HSE run on CaMgS₂ [Cmcm], (001) surface plane, film 10.9 angstroms in thickness finished: ionization energy = 5.80 eV
HSE run on LaTlI, 2D form finished: ionization energy = 4.19 eV